DFT results

Calculations on one impact of a neutral 25 eV Ar atom on α-cristobalite SiO2(101) bearing 4.9 single silanols per nm² plus 4.9 added HCl per nm² (incident along the normal, on a line that passes 1.69 Å from H 0.7 Å above the top and 1.79 Å from O at the top, slab at 0 K, depths below the host's highest atom, negative above it) with r2SCAN molecular dynamics (remark: one trajectory, not a mean) yield a kinetic energy of the substrate at t = 1.2 fs of 0.00 eV, a kinetic energy of the substrate at t = 7.1 fs of 0.00 eV, a kinetic energy of the substrate at t = 13 fs of 0.00 eV, a kinetic energy of the substrate at t = 18.9 fs of 0.01 eV, a kinetic energy of the substrate at t = 24.9 fs of 0.05 eV and a kinetic energy of the substrate at t = 30.9 fs of 0.11 eV.
Calculations on one impact of a neutral 25 eV Ne atom on rearranged NH2/NH-functionalized a-Si3N4 surface (incident along the normal, on a line that passes 1.12 Å from N 4.2 Å below the top and 0.41 Å from Si 5.2 Å below the top, slab at 0 K, depths below the host's highest atom, negative above it) with r2SCAN molecular dynamics (remark: one trajectory, not a mean; a learned potential made the glass) yield a kinetic energy of the substrate at t = 26.4 fs of 0.35 eV, a kinetic energy of the substrate at t = 31.5 fs of 3.88 eV, a kinetic energy of the substrate at t = 36.5 fs of 6.44 eV, a kinetic energy of the substrate at t = 46.9 fs of 7.52 eV, a kinetic energy of the substrate at t = 73.9 fs of 6.80 eV and a kinetic energy of the substrate at t = 115.9 fs of 8.67 eV.
Calculations on one impact of a neutral 75 eV Ar atom on HfO2(-111) (monoclinic, fluorinated, 18.3 F/nm²) (incident along the normal, aimed at a point 0.1 Å from the middle of the widest gap between the top atoms, on a line that passes 1.73 Å from F 1.0 Å above the top and 1.85 Å from F 0.3 Å above the top, slab at 0 K, depths below the host's highest atom, negative above it) with r2SCAN molecular dynamics (remark: one trajectory, not a mean) yield a kinetic energy of the substrate at t = 483.7 fs of 10.28 eV.